Computed values

formula, space group, system, theory, DOS near EF (about ±0.4 eV) [states/eV per atom]
Mg10NiRh7Bi2, I4/mmm, close pair, LDA, 0.535